Computed values

B3As2Bi [P3m1] was studied in GGA-PBEsol (remark: without LO-TO splitting), where its highest phonon wavenumber at q = 0 (without LO–TO splitting) equals 689 cm⁻¹.

AlIrRhTa [#119] was studied in optB88-vdW (remark: doubtful: it includes the strain energy of another functional's geometry), where its enthalpy of formation equals -0.77 eV/atom.

BaO$_{8}$Si$_{2}$Sr$_{2}$Zn [#164] was studied in HSE, where its mass per unit volume equals 5.041 g/cc, its average nearest-neighbor distance equals 1.849 Å, its lattice constant a equals 5.518 Å, its unit-cell edge length c equals 7.021 Å and its Zn-site bond length averaged over the 6 nearest neighbours equals 2.106 Å.

AlBIn$_{2}$P$_{4}$ [#38] was studied in GGA-PBEsol, where its computed minimum direct band gap equals 0.275 eV.

Within GGA-PBEsol, TiAuIn [F-43m] is found to have a direction-averaged hole mass m$_{h}$ (harmonic mean) of 0.967 m_0, a Hill-averaged shear modulus G$_{H}$ of 46.28 GPa, an aggregate Young's modulus Y (VRH) of 123.0 GPa, a C$_{11}$ of 164.7 GPa and a C$_{12}$ of 96.67 GPa.

AuIr$_{2}$La$_{2}$ [#71] was studied in GGA-PBEsol, where its electronic density of states near the Fermi level (within about 0.2 eV) equals 0.700 states/eV per atom, its direction-averaged Drude plasma frequency equals 3.845 eV and its orientation-averaged ρλ product equals 15.93 10⁻¹⁶ Ω m².

Within HSE03, AgPd$_{2}$Sr$_{2}$ [#71] is found to have an atomic volume of 25.0 Å³/atom.

In2Al2N3P [Cm] (+1.5% uniaxial strain along [001]) was studied in HSE, where its computed minimum direct band gap equals 0.481 eV, its energy difference ΔE with respect to the unstrained lattice equals 1.850 meV per atom and its uniaxial stress (tension positive) equals 2.718 GPa.

C$_{3}$Mg$_{2}$N$_{6}$Zn [#12] (under 8 GPa pressure) was studied in GGA-PBEsol (remark: without LO-TO splitting), where its highest phonon wavenumber at q = 0 (without LO–TO splitting) equals 2147 cm⁻¹.

CaCd$_{3}$ [#221] was studied in LDA, where its atomic volume equals 22.8 Å³/atom.

Ga$_{2}$IrSc [#63] (+3% [010] uniaxial strain) was studied in PET-OMat-S (machine-learned potential), where its atomic volume equals 17.3 Å³/atom.

Within HSE, A15 V3Sn [Pm-3n] (-1.5% uniaxial strain along [110], other dimensions held) is found to have a lowest optical-branch frequency at the BZ center (negative for an imaginary mode) of 92.90 cm⁻¹.

Within GGA-PBEsol, Hf$_{5}$Pt$_{3}$ [#115] (+3% [001] uniaxial strain) is found to have a lowest optical-branch frequency at the BZ center (negative for an imaginary mode) of 62.26 cm⁻¹.

Within r²SCAN, BiNY$_{2}$ [#129] ((110)-plane biaxial strain: +2%, cell clamped out of plane) is found to have an average nearest-neighbor distance of 2.512 Å, a shortest Bi–neighbor distance in the first coordination shell of 3.215 Å and a largest Bi–ligand distance in the first coordination shell of 3.951 Å.

Within r²SCAN, Hf$_{6}$N$_{2}$O [#162] (under 7.5 GPa pressure) is found to have a dilatation ΔV/V of -3.620 %.

MgHgZnS3 [Cm] was studied in HSE, where its computed minimum direct band gap equals 2.385 eV.